Simulation summary

B2 AlIr, uniaxial [001] strain of -0.75%; hybrid DFT (HSE06) (remark: doubtful); mean magnitude of the group velocity on the Fermi surface 6.461 10⁵ m/s
AuPTe (space group Cm), uniaxial [010] strain of +1.2%; DFT-PBEsol (remark: doubtful); mean magnitude of the group velocity on the Fermi surface 6.576 10⁵ m/s
SnTi$_{3}$ (space group Pm$\bar{3}$m); vdW-DF2 (remark: doubtful); mean magnitude of the group velocity on the Fermi surface 1.692 10⁵ m/s
BiIn (space group P4/mmm), under an applied pressure of 4 GPa; rSCAN (remark: doubtful); mean magnitude of the group velocity on the Fermi surface 9.450 10⁵ m/s
Pd$_{2}$PtYb (space group P4/mmm), (001) biaxial strain, ε = -0.8%; hybrid DFT (HSE06); mean magnitude of the group velocity on the Fermi surface 2.359 10⁵ m/s; E(ε) − E(0) 0.959 meV per atom; mean in-plane stress σ$_{∥}$ (positive = tensile) -1.114 GPa
Bi$_{2}$In (space group P6/mmm); rev-vdW-DF2 (remark: doubtful); mean magnitude of the group velocity on the Fermi surface 10.22 10⁵ m/s
AgIn$_{2}$Sb (space group Amm2); DFT (r2SCAN); mean magnitude of the group velocity on the Fermi surface 6.176 10⁵ m/s
NiAs-type ScTe, (10$\bar{1}$0) biaxial strain, ε = -0.5%; DFT (r2SCAN) (remark: doubtful); mean magnitude of the group velocity on the Fermi surface 2.976 10⁵ m/s